Simulation summary

GGA-PBEsol predicts that the neutral Vac_{N} defect (site 4 of 8) in monoclinic SiGe5N8 in Pm (supercell of 28 atoms) (remark: doubtful: the moment doesn't fit the electron count, so bands are partly filled on this k-mesh) has a net spin moment of the cell of 0.510 μB and a largest spin moment on one atom of 0.078 μB. r²SCAN predicts that the P_{S} defect (next to 1 Zn) in cubic Y4MgZnS8 in F-43m (with 12.5% phosphorus) has a net spin moment of the cell of 1 μB and a largest spin moment on one atom of 0.329 μB. RPBE gives the Sn_{In} defect in monoclinic CuInF4 in C2/m (1 in every 5 substituted) a net spin moment of the cell of 1 μB and a largest spin moment on one atom of 0.214 μB. GGA-PBE predicts that a neutral Si vacancy (site 2 of 2) in GeSi3O8 in P-4 (24-atom cell) has a net spin moment of the cell of 4 μB and a largest spin moment on one atom of 0.503 μB. mBJ gives the C_{N} defect (next to 2 Al and 2 In) in orthorhombic In2Ga2AlN5 in Imm2 (with 10% carbon) a net spin moment of the cell of 1 μB and a largest spin moment on one atom of 0.364 μB. GGA-PBEsol predicts that Sb substituting for Te in Cd3SSeTe in P3m1 (under -1.5% of biaxial strain in the (0001) plane (on the ordered crystal's own axes), 1 in 4) (remark: doubtful: the moment doesn't fit the electron count, so bands are partly filled on this k-mesh) has a net spin moment of the cell of 0.666 μB and a largest spin moment on one atom of 0.141 μB. r²SCAN predicts that the neutral H_{i} defect in γ-lithium metaborate (supercell of 32 atoms) has a net spin moment of the cell of 1 μB and a largest spin moment on one atom of 0.376 μB. r²SCAN+rVV10 predicts that vanadium on the molybdenum site in orthorhombic WMoSSe3 in Pmn2_1 (1 in every 4 substituted) (remark: doubtful: the moment doesn't fit the electron count, so bands are partly filled on this k-mesh) has a net spin moment of the cell of 0.742 μB and a largest spin moment on one atom of 0.581 μB.